Calculated properties

At the r²SCAN+U, scaled to measurement level, MgAu2I4 (P2/m) (ion: Mn2+) shows a Mn²⁺ luminescence energy from r2SCAN+U of 1.72 eV.